Simulation summary

HfPdGe (P4/nmm, tetragonal)
functional: PET-OMAD-S (machine-learned potential)
formation energy: -0.38 eV/atom

HfGeSi2O8 (C2, monoclinic)
functional: HSE06@PBE
calculated band gap: 6.26 eV

Zn4GeSiO8 (I-4, tetragonal), +1.5% uniaxial strain along [001]
functional: DFT-PBEsol
hole mass (harmonic mean over directions): 2.895 m_e
energy relative to the unstrained cell: 0.481 meV/atom
uniaxial stress, positive in tension: 1.087 GPa

SnGe (F-43m), at 6 GPa
functional: DFT-PBE
lattice constant a: 6.006 Å
density: 5.867 g/cm³
mean distance to the nearest neighbour: 2.601 Å
shortest distance from Sn to another atom: 2.601 Å

Cd2SeTe (P-4m2, tetragonal)
functional: LDA (VWN)
remark: doubtful: it includes the strain energy of another functional's geometry
energy relative to the P3m1 structure: -6.02 meV/atom

GaGeSiO6 (P2, monoclinic), -0.75% biaxial strain in the (010) plane
functional: DFT (LDA)
density of states within about 0.2 eV of the Fermi level: 0.871 states/eV per atom
energy relative to the unstrained cell: 0.363 meV/atom
mean in-plane stress, positive in tension: -0.365 GPa

HgZnSe2 (P3m1, trigonal)
functional: PET-OMAD-S (machine-learned potential)
formation energy: -0.41 eV/atom

Hf2Zr3Se10 (C2/m)
functional: DFT-r2SCAN
remark: doubtful
density of states within about 0.4 eV of the Fermi level: 0.258 states/eV per atom